DFT results

[r2SCAN+rVV10] RbKSn2Br6 in R3: average Bader charge of Rb = 0.87 e, average Bader charge of K = 0.87 e, average Bader charge of Sn = 1.18 e, average Bader charge of Br = -0.68 e
[DFT-r2SCAN] ordered Cs0.5Na0.5H in P4/nmm: average Bader charge of Cs = 0.76 e, average Bader charge of Na = 0.82 e, average Bader charge of H = -0.79 e
[DFT-r2SCAN] La6PdIn3 in P21/m: average Bader charge of La = 0.98 e, average Bader charge of Pd = -1.86 e, average Bader charge of In = -1.33 e
[DFT-r2SCAN] Fe2NiRh9 in P4/mmm: average Bader charge of Fe = 0.78 e, average Bader charge of Ni = 0.29 e, average Bader charge of Rh = -0.21 e